First-principles data

r²SCAN gives barium zirconium titanium oxide (Ba2ZrTiO6) in Fm-3m a ΔH_f of -3.56 eV/atom.

DFT-LDA gives AgPCO in P2_1/m a lowest optical phonon frequency at Γ (imaginary shown as negative) of -46.71 cm-1.